Crystal; Space group; System; Theory; Remark; Result
(110)-oriented MgLa₂O₄ surface; Cmce; 7.5 Å film; LAK; -; EA 1.42 eV
Ba₆Ni₂S₃O₅; C2; -; PBEsol; -; atomic volume 22.2 Å³/atom
BaSr₂Te₂S; C2/c; -; LDA; doubtful: it includes the strain energy of another functional's geometry; mixing energy relative to BaSr₂S₃ and BaSr₂Te₃ in the C2/c structure 42.98 meV atom⁻¹
(010)-oriented BaCo₂Ga₅ surface; Immm; 13.7 Å film; PBEsol; -; E_vac − EF 3.78 eV
BiRu₃O₆; R3; neutral interstitial hydrogen, 30-atom cell; r²SCAN; -; mean density of states in a window of roughly ±0.4 eV centred on EF 0.564 states/eV per atom
Rh₃Al₂Pt₂₂; P1; far pair; optPBE-vdW; doubtful: it includes the strain energy of another functional's geometry; pair interaction energy E_int (negative values indicate attraction) 0.249 eV
(110)-oriented Sr₄SSe₃ surface; P2/c; 11.0 Å film; HSE06; -; IP 5.24 eV
V2MoCr; Fm-3m; (110) surface, 12.6 Å film; HSE06; -; E_vac − EF 4.78 eV